DFT results

At the r2SCAN+rVV10 level, a vertical LaOBr/In2Se3-tet heterostructure of monolayers shows a binding energy between the layers of 10.4 meV/Å^2, a van der Waals gap of 3.53 angstrom and an interface dipole (ID) of -0.0488 eV.
According to r2SCAN+rVV10, a vertical Bi₂Te₃/HfSSe heterostructure of monolayers has a binding energy between the layers of 13.7 meV/Å^2, a van der Waals gap of 3.49 angstrom and an interface dipole (ID) of -0.0892 eV.
According to r2SCAN+rVV10, a vertical phosphorene/In2Se3-oct heterostructure of monolayers (remark: unreliable, as it has next to no gap) has a binding energy between the layers of 15.9 meV/Å^2, a van der Waals gap of 3.42 angstrom and an interface dipole (ID) of -0.317 eV.
According to r2SCAN+rVV10, ZrS2 on HfS3 has a binding energy between the layers of 15.1 meV/Å^2, a van der Waals gap of 3.36 angstrom and an interface dipole (ID) of 0.113 eV.
At the r2SCAN+rVV10 level, a vertical Cu₂WS₄/MoS₂ heterostructure of monolayers shows a binding energy between the layers of 14.6 meV/Å^2, a van der Waals gap of 3.28 angstrom and an interface dipole (ID) of -0.0274 eV.
According to r2SCAN+rVV10, a vertical SnS₂/ZrNBr heterostructure of monolayers has a binding energy between the layers of 12.8 meV/Å^2, a van der Waals gap of 3.45 angstrom and an interface dipole (ID) of 0.0399 eV.
At the r2SCAN+rVV10 level, LaOI on MoTe2 shows a binding energy between the layers of 12.6 meV/Å^2, a van der Waals gap of 3.91 angstrom and an interface dipole (ID) of -0.0769 eV.
At the r2SCAN+rVV10 level, a vertical HfNCl/MoS₂ heterostructure of monolayers shows a binding energy between the layers of 15.1 meV/Å^2, a van der Waals gap of 3.38 angstrom and an interface dipole (ID) of -0.0892 eV.
According to r2SCAN+rVV10, a vertical ZrNI/Mo₀.₇₅W₀.₂₅S₂ heterostructure of monolayers has a binding energy between the layers of 16.6 meV/Å^2, a van der Waals gap of 3.56 angstrom and an interface dipole (ID) of -0.110 eV.
At the r2SCAN+rVV10 level, a vertical Mo₀.₇₅W₀.₂₅S₂/MgAl₂S₄ heterostructure of monolayers shows a binding energy between the layers of 14.8 meV/Å^2, a van der Waals gap of 3.36 angstrom and an interface dipole (ID) of 0.118 eV.
At the r2SCAN+rVV10 level, a vertical CF/SnSe₂ heterostructure of monolayers shows a binding energy between the layers of 12.2 meV/Å^2, a van der Waals gap of 3.10 angstrom and an interface dipole (ID) of -0.0733 eV.
According to r2SCAN+rVV10, a vertical WSi₂N₄/MoS₂ heterostructure of monolayers has a binding energy between the layers of 19.5 meV/Å^2, a van der Waals gap of 3.27 angstrom and an interface dipole (ID) of -0.153 eV.
According to r2SCAN+rVV10, MoSSe on antimonene has a binding energy between the layers of 13.9 meV/Å^2, a van der Waals gap of 3.70 angstrom and an interface dipole (ID) of 0.00212 eV.
According to r2SCAN+rVV10, a vertical PdS₂/HfSe₂ heterostructure of monolayers has a binding energy between the layers of 14.8 meV/Å^2, a van der Waals gap of 3.26 angstrom and an interface dipole (ID) of -0.0529 eV.
At the r2SCAN+rVV10 level, a vertical TeO₂/HfSe₃ heterostructure of monolayers shows a binding energy between the layers of 15.5 meV/Å^2, a van der Waals gap of 3.18 angstrom and an interface dipole (ID) of 0.0257 eV.
According to r2SCAN+rVV10, a vertical antimonene/In2Se3-tet heterostructure of monolayers has a binding energy between the layers of 11.6 meV/Å^2, a van der Waals gap of 3.67 angstrom and an interface dipole (ID) of -0.0411 eV.
At the r2SCAN+rVV10 level, PtSe2 on MoTeS shows a binding energy between the layers of 16.4 meV/Å^2, a van der Waals gap of 3.34 angstrom and an interface dipole (ID) of -0.0693 eV.
According to r2SCAN+rVV10, a vertical YOBr/WS₂ heterostructure of monolayers has a binding energy between the layers of 13.6 meV/Å^2, a van der Waals gap of 3.46 angstrom and an interface dipole (ID) of -0.0818 eV.
At the r2SCAN+rVV10 level, a vertical HfSe₂/Mo₀.₇₅W₀.₂₅Te₂ heterostructure of monolayers shows a binding energy between the layers of 15.5 meV/Å^2, a van der Waals gap of 3.66 angstrom and an interface dipole (ID) of 0.124 eV.
At the r2SCAN+rVV10 level, a vertical MoSeTe/MoSe₂ heterostructure of monolayers shows a binding energy between the layers of 17.4 meV/Å^2, a van der Waals gap of 3.74 angstrom and an interface dipole (ID) of -0.0890 eV.
At the r2SCAN+rVV10 level, BiITe on SnSe2 shows a binding energy between the layers of 12.2 meV/Å^2, a van der Waals gap of 3.57 angstrom and an interface dipole (ID) of -0.0816 eV.
According to r2SCAN+rVV10, a vertical YOBr/Bi₂Se₃ heterostructure of monolayers has a binding energy between the layers of 11.4 meV/Å^2, a van der Waals gap of 3.47 angstrom and an interface dipole (ID) of -0.0765 eV.
At the r2SCAN+rVV10 level, a vertical MoSSe/PdSe₂ heterostructure of monolayers shows a binding energy between the layers of 16.1 meV/Å^2, a van der Waals gap of 3.38 angstrom and an interface dipole (ID) of -0.0320 eV.
According to r2SCAN+rVV10, a vertical TeO₂/MoTe₂ heterostructure of monolayers has a binding energy between the layers of 15.9 meV/Å^2, a van der Waals gap of 3.36 angstrom and an interface dipole (ID) of -0.0511 eV.
At the r2SCAN+rVV10 level, a vertical WSi₂N₄/BiTeI heterostructure of monolayers shows a binding energy between the layers of 14.3 meV/Å^2, a van der Waals gap of 3.51 angstrom and an interface dipole (ID) of -0.0839 eV.
According to r2SCAN+rVV10, HfS2 on ZrNI has a binding energy between the layers of 14.5 meV/Å^2, a van der Waals gap of 3.58 angstrom and an interface dipole (ID) of 0.0833 eV.
According to r2SCAN+rVV10, a vertical PtSe₂/CdPSe₃ heterostructure of monolayers has a binding energy between the layers of 13.6 meV/Å^2, a van der Waals gap of 3.50 angstrom and an interface dipole (ID) of 0.103 eV.
At the r2SCAN+rVV10 level, a vertical SnSe₂/Bi₂Te₂Se heterostructure of monolayers shows a binding energy between the layers of 13.5 meV/Å^2, a van der Waals gap of 3.55 angstrom and an interface dipole (ID) of 0.0809 eV.
At the r2SCAN+rVV10 level, a vertical MoSSe/GeH heterostructure of monolayers shows a binding energy between the layers of 10.0 meV/Å^2, a van der Waals gap of 2.74 angstrom and an interface dipole (ID) of 0.00192 eV.
According to r2SCAN+rVV10, a vertical Mo₀.₇₅W₀.₂₅S₂/PtS₂ heterostructure of monolayers has a binding energy between the layers of 16.1 meV/Å^2, a van der Waals gap of 3.39 angstrom and an interface dipole (ID) of -0.00560 eV.
At the r2SCAN+rVV10 level, antimonene on WSTe shows a binding energy between the layers of 13.8 meV/Å^2, a van der Waals gap of 3.98 angstrom and an interface dipole (ID) of 0.133 eV.
According to r2SCAN+rVV10, a vertical WSe₂/BiI₃ heterostructure of monolayers has a binding energy between the layers of 12.2 meV/Å^2, a van der Waals gap of 3.67 angstrom and an interface dipole (ID) of 0.0231 eV.